Simulation summary

When SrLa2SnN4 in Cmcm is calculated with DFT-r2SCAN, the average QTAIM charge of Sr is 1.53 e, the average QTAIM charge of La is 1.85 e, the average QTAIM charge of Sn is 1.71 e and the average QTAIM charge of N is -1.73 e.
We ran DFT-r2SCAN on Y8PdZn2 in C2/m and found that its average QTAIM charge of Y is 1.01 e, its average QTAIM charge of Pd is -3.03 e and its average QTAIM charge of Zn is -2.54 e.